Computed values

| Crystal | Theory | Real part ε1 of the complex permittivity for 633 nm light | Imaginary part of the relative permittivity at 633 nm |
|---|---|---|---|
| Heusler FeCo2Ge | r2SCAN | 13 | 33 |